Computed values

Task: estimate the r2SCAN result for YHfNi2 (space group P4/mmm, no. 123).
Answer: electronic density of states at the Fermi level N(EF) 0.85 per eV per atom

Q: What does r2SCAN give for Fe6CoAl (space group Cmmm)?
A: The electronic density of states at the Fermi level N(EF) is 0.40 per eV per atom.

Q: What does r2SCAN give for Y3Pd4As4 (space group Immm, no. 71)?
A: The electronic density of states at the Fermi level N(EF) is 0.28 per eV per atom.

Task: estimate the r2SCAN result for Ta2MoZn (space group P4/mmm).
Answer: electronic density of states at the Fermi level N(EF) 0.31 per eV per atom